First-principles data

Crystal, Case, Method, Minimum Mg–Mg distance within the cluster [Å], Shortest adsorbate–O(surface) distance [Å], net Hirshfeld spin moment of the cluster [Bohr magnetons], "Metal–support adhesion energy of the whole cluster, with the free cluster held in its adsorbed shape (positive if bound) [eV]"
Mg_5 cluster on the clean m-HfO₂(1̄11) surface, energetically preferred 3D or upright adsorption geometry, r2SCAN+rVV10, 2.87, 1.93, 0.1, 5.24